Calculated properties

Within PBEsol ΔSCF on r2SCAN+rVV10 geometries, a surface F atom (bonded to Hf; 0.5 Å below the adsorbate-free surface's top heavy atom; one of 2 alike) beside intact adsorbed CoCp(CO)2 on fluorinated monoclinic HfO2(-111) with a surface F density of 18.3 × 10¹⁴ cm⁻² (coverage 0.76 per nm²) (remark: its lab check passed, but had no case like this; the surface is metastable, as it has a lower form; a bond of the surface opens; less sure, as electrons probably drifted into a level that the hole pulls down) is found to have a F 1s binding energy (referenced to the vacuum level of the adsorbate-free surface, calibrated to one measured line) of 691.06 eV.